Calculated properties

revPBE run on O6 Sn1 Sr2 Ti1 in P4/mbm (remark: doubtful: it includes the strain energy of another functional's geometry) finished: energy relative to the ordered I4/m structure = -1.812 meV per atom